DFT results

second saddle point on the path by which F⁻ cleaves the Sn–O bond of the SnO$_2$ model compound Sn(OH)$_3$-OSn(OH)$_3$ in water, 2 further explicit waters, etchant at 1 mol/L, a path on which the metal first binds the new group; at this point: Sn-O breaks; ωB97M-V/SMD//B3LYP-D4; Wiberg bond index of the Sn–O bond to the leaving group 0.04; central Sn atomic charge (IAO) 1.99 e; q$_{IAO}$(leaving O) -0.92 e
La-doped wurtzite AlN with La on 16.7% of cation sites, zero pressure, one Al$_{40}$La$_8$N$_{48}$ SQS; r2SCAN (remark: the same calculation in HSE06 missed its lab check); calculated energy band gap (counting any defect levels) 2.84 eV
amorphous In-Ga-Zn-O (In:Ga:Zn = 4:2:3), In atom (bonded to 6 O; 3.73 Å from the defect) at an O vacancy holding two H (charge +2; as one H on metal and a hydroxyl; the missing O was bonded to 2 In and 2 Ga; nearest metals Ga at 1.8 Å, Ga at 2.2 Å, In at 2.4 Å, In at 2.5 Å and Zn at 3.5 Å); LAK on r²SCAN geometries (remark: such values missed their lab check, which had only other elements; a learned potential made the glass); C_Q (e²qQ/h) of ¹¹⁵In -110 MHz
amorphous-phase Hf$_2$Si$_2$O$_5$N$_2$, reaction Si-N + NH3 → Si-NH2 + H-N of one molecule with one Si-N bond, a single 1.69 Å bond taken as typical, Si under attack has 2 Si–O and 2 Si–N bonds, leaving N bridges 3 Si with angles of 120° and 151° to the attacked bond; transition-state theory on r²SCAN+rVV10 (remark: not checked against measurements; a learned potential made the glass; other bonds change too; the search is unsure in glasses with a metal; the attacked bond doesn't fully break; no tunnelling or back reaction); log₁₀ of the pseudo-first-order rate constant per bond in s⁻¹, in equilibrium with gas at 1 bar and 400 °C -16.0; log₁₀ of the pseudo-first-order rate constant per bond in s⁻¹, in equilibrium with gas at 1 bar and 900 °C -5.0